Simulation summary

Task: estimate the GGA-PBEsol result for a neutral vacancy on the nickel sublattice (VNi) (site 2 of 3) in As3Ni4Y2Zn (#115) (30 atoms per supercell).
Answer: average DOS within approximately ±0.4 eV of the Fermi level 0.527 states/eV per atom

Task: estimate the GGA-PBEsol result for a (100)-oriented AlPt2 surface (#62) (film 10.8 angstroms in thickness).
Answer: average DOS within approximately ±0.2 eV of the Fermi level 0.407 states/eV per atom

Task: estimate the DFT-LDA result for a (001) film of Pd4Ni (about 9 Å thick ({100} on the underlying cubic axes), with Pt for the outermost Pd).
Answer: total magnetic moment per atom 0.30 μB per atom

Q: What does r²SCAN give for As2GaY6 (#189)?
A: The average DOS within approximately ±0.2 eV of the Fermi level is 1.274 states/eV per atom.

Task: estimate the GGA-PBEsol result for Ti2Mn3PdCd2 (Fmmm) (remark: doubtful: the cell and its end members may not have kept one structure).
Answer: energy of mixing ΔE_mix (reference states: TiMn2Cd and TiPd2Cd, both in space group P4/mmm) 6.820 meV atom⁻¹

Task: estimate the r²SCAN result for Pd substituting for Cu in Cu2MnSiSe4 (Pmn21) (1 in 8) (remark: doubtful).
Answer: calculated max. energy gap near EF 0.775 eV

Q: What does MACE-MPA-0 (machine-learned potential) give for a (110)-oriented CoRuScZr surface (#99) (film 4.5 angstroms in thickness)?
A: The γ_surf is 1.62 J/m².

Task: estimate the HSE result for a (100)-oriented CFeLaN surface (#129) (film 5.4 angstroms in thickness).
Answer: calculated bandgap 0.00 eV

Q: What does DFT-LDA give for a (11-20)-oriented HKS surface (#160) (film 9.8 angstroms in thickness)?
A: The E_vac − E_VBM is 5.08 eV.

Q: What does GGA-PBEsol give for the (110) surface of Ti2WRu (P4/mmm) (4.3 Å film)?
A: The γ_surf is 2.66 J/m².

Task: estimate the r²SCAN result for sulfur at the boron position (SB) in B2Ca3GePd9 (#164) (substitution level 1/4).
Answer: average DOS within approximately ±0.4 eV of the Fermi level 0.311 states/eV per atom

Q: What does r²SCAN give for the (100) surface of Cs2PtF4Cl2 (I4/mmm) (3.5 Å film)?
A: The calculated min. direct gap is 2.528 eV.